DFT results

Ag1 Ge1 Y1 (space group P-62m) by TPSS -> N(E) within ~0.2 eV of E_F 0.148 states/eV per atom
Ag4 In1 (space group P-6m2), +3.6% biaxial strain in the (0001) plane, other dimensions held by DFT-PBEsol -> N(E) within ~0.2 eV of E_F 0.266 states/eV per atom, elastic strain energy 26.43 meV atom⁻¹, mean in-plane normal stress in the tension-positive convention 6.000 GPa
S6 Sn1 W2 (space group P3m1), +2.25% shear strain between [1-100] and [11-20] by DFT (LDA) -> N(E) within ~0.2 eV of E_F 0.151 states/eV per atom, elastic strain energy 1.998 meV atom⁻¹, τ 1.577 GPa
Ge3 Ni2 Pt2 Si1 (space group Pm) by DFT-PBEsol -> N(E) within ~0.2 eV of E_F 0.338 states/eV per atom
Se4 Sn1 Zr1, 2D sheet, +4.8% uniaxial strain in its plane, at right angles to a shortest lattice vector by DFT-PBE -> N(E) within ~0.2 eV of E_F 0.184 states/eV per atom
La8 S1 (space group P-62m) by DFT (LDA) -> N(E) within ~0.2 eV of E_F 1.254 states/eV per atom
N1 Nb1 (space group P63mc) by DFT-r2SCAN -> N(E) within ~0.2 eV of E_F 0.257 states/eV per atom, mean Fermi speed 3.185 10⁵ m/s
Ga2 Se2 Te1, 2D sheet, on the lattice of Sb2Se2Te by DFT (LDA) (remark: doubtful) -> N(E) within ~0.2 eV of E_F 0.557 states/eV per atom
Cl2 Co1 Pd5, 2D sheet by DFT-PBEsol -> N(E) within ~0.2 eV of E_F 1.192 states/eV per atom, DOS spin polarization near E_F -50.23 %, maximum atom-resolved spin moment 2.296 μ_B
WC-type WN by DFT-r2SCAN -> N(E) within ~0.2 eV of E_F 0.494 states/eV per atom, mean Fermi speed 7.287 10⁵ m/s
Al1 Co1 (space group R-3m), -1.5% uniaxial strain along [11-20] by DFT-PBE -> N(E) within ~0.2 eV of E_F 0.877 states/eV per atom, mean Fermi speed 3.500 10⁵ m/s, DOS spin polarization near E_F -29.34 %, maximum atom-resolved spin moment 0.676 μ_B
NaCl-type GaAs by RPBE -> N(E) within ~0.2 eV of E_F 0.602 states/eV per atom, mean Fermi speed 8.845 10⁵ m/s, VRH shear modulus G 19.72 GPa, Young's modulus (Voigt–Reuss–Hill average) 53.65 GPa, energy difference ΔE with respect to the zincblende phase 353.8 meV atom⁻¹, transverse acoustic velocity v_T in polycrystalline form 1.841 km s⁻¹; vs experiment: GaAs (F-43m): shear modulus = 46.6 GPa, transverse speed of sound = 3.35 km/s (300 K); GaAs (zincblende, F-43m): Young's modulus = 120 GPa
TiW (space group R-3m) by MS2 -> N(E) within ~0.2 eV of E_F 1.437 states/eV per atom, mean Fermi speed 3.827 10⁵ m/s
Nb1 Re1 S4 (space group P-6m2) by DFT (LDA) -> N(E) within ~0.2 eV of E_F 0.746 states/eV per atom
As1 Cu2 Mn2 Sb1 (space group P4mm), -2.4% uniaxial strain along [001] by DFT (LDA) (remark: not the ground state) -> N(E) within ~0.2 eV of E_F 0.549 states/eV per atom, DOS spin polarization near E_F -39.03 %, maximum atom-resolved spin moment 3.949 μ_B
Au2 Cu1 Sn1 (space group F-43m), at 1.5 GPa by optB86b-vdW -> N(E) within ~0.2 eV of E_F 0.268 states/eV per atom, mean Fermi speed 9.227 10⁵ m/s